* (100) germanium with a 2×1 dimer reconstruction and every dimer atom singly Br-terminated, etch step (*Ge)GeBr3 + HBr(g) → *GeH + GeBr4(g) (HBr breaking the last Ge-Ge back bond; once the site has reacted with 2 HBr), 1.28 nm² supercell: HSE06-D3(BJ)//r2SCAN+rVV10 (remark: r2SCAN+rVV10 missed its lab check on barriers; a barrierless path may exist; a higher saddle may lie on the way; includes the strain of a crowded layer; the saddle covers only a later part of the step) activation barrier (from the adsorbed state) 0.96 eV, transition-state energy (relative to the separated reactants) 0.73 eV, overall barrier (largest rise from any state to a later one, desorption included) 0.96 eV